Simulation summary

At the r2SCAN level, a (10-10)-oriented rhombohedral Au6PdBa2Si surface (R-3m) (7.6 Å film) shows a mean distance to the nearest neighbour of 2.666 Å, a distance between the film's outermost nuclei of 7.188 Å and a shortest distance between two atoms of 2.400 Å.
At the SevenNet-l3i5 (machine-learned potential) level, a (10-10)-oriented trigonal Sn6AuPt2 surface (P-31m) (11.5 Å film) shows a surface energy of 0.79 J/m².